Crystal, Space group, Case, Theory, Average volume per atom [A^3/atom]
Sr₂BiNbSe₆, P4/mmm, -, PBE, 30.5
Co₃Ni₂Si₁₀, R3̄m, -, PBEsol, 12.6
LiMgH₂, P4/mmm, at a pressure of 10 GPa, PET-OMAD-S (machine-learned potential), 9.5
Sr2TiSnO6, P4/mbm, -, PBE, 13.0
MgHfInC, P6̄m2, -, PBEsol, 17.6
ordered AlP₀.₂₅As₀.₇₅, Pmm2, (001) in-plane biaxial strain of +3%, GFN1-xTB (tight binding), 22.0
cubic double perovskite Cs₂CuBiBr₆, -, -, r2SCAN, 33.7
antiperovskite Fe₃ZnN, -, -, MACE-MPA-0 (machine-learned potential), 10.7